{"formula": "H diffusion along the coincidence interface of Mo(110) with Ti(0001)", "case": "commensurate 15:14 supercell, rotated 0.4°, with Ti strained 1.4%/-0.6%", "xc": "r²SCAN", "remark": "this method missed its lab check; an idealized interface; a lower structure of the clean boundary exists", "energy of the substitutional H above the most stable state of H there [eV]": 2.58}
{"formula": "H diffusion along the Σ5(210)[001] symmetric tilt GB in bcc Nb", "xc": "GGA-PBEsol", "remark": "the same calculation in r2SCAN missed its lab check", "energy of the substitutional H above the most stable state of H there [eV]": 1.01, "energy of the interstitial H above the most stable state of H there [eV]": 0.00}
{"formula": "hydrogen diffusion along the CSL heterointerface of Ir(111) and N-terminated TaN(0001) in the WC structure", "case": "lattices matched 16:13 by surface cells, in-plane rotation 13.9°, TaN lattice strained to fit by 2.7% and 2.7%", "xc": "GGA-PBEsol", "remark": "the same calculation in r2SCAN missed its lab check; an idealized interface", "energy of the substitutional H above the most stable state of H there [eV]": 0.00, "energy of the interstitial H above the most stable state of H there [eV]": 0.09}
{"formula": "H diffusion along the coincidence interface of Cu(111) with N-terminated wurtzite AlN(000-1)", "case": "lattices matched 13:9 by surface cells, in-plane rotation 13.9°, AlN lattice strained to fit by -2.2% and -2.2%", "xc": "GGA-PBEsol", "remark": "the same calculation in r2SCAN missed its lab check; an idealized interface; the cell's two interfaces act on each other across the thin layer", "energy of the substitutional H above the most stable state of H there [eV]": 0.08}
{"formula": "H diffusion along the coincidence interface of Rh(111) with Ta-terminated WC-type TaN(0001)", "case": "matched at 16:13 surface cells, rotated by 13.9°, TaN strained by 1.5% and 1.5%", "xc": "RPBE", "remark": "the same calculation in r2SCAN missed its lab check; an idealized interface", "energy of the substitutional H above the most stable state of H there [eV]": 1.34, "energy of the interstitial H above the most stable state of H there [eV]": 0.00}
{"formula": "in-plane H diffusion at the Ir(111)/TiN(111) coincidence interface (N-terminated TiN)", "case": "lattices matched 16:13 by surface cells, in-plane rotation 13.9°, TiN lattice strained to fit by 0.8% and 0.8%", "xc": "GGA-PBEsol", "remark": "the same calculation in r2SCAN missed its lab check; an idealized interface", "energy of the substitutional H above the most stable state of H there [eV]": 0.72, "energy of the interstitial H above the most stable state of H there [eV]": 0.00}
{"formula": "H diffusion along the Σ11 (113)[1-10] symmetric tilt grain boundary in bcc Mo", "xc": "r²SCAN", "remark": "this method missed its lab check", "energy of the substitutional H above the most stable state of H there [eV]": 1.20, "energy of the interstitial H above the most stable state of H there [eV]": 0.00}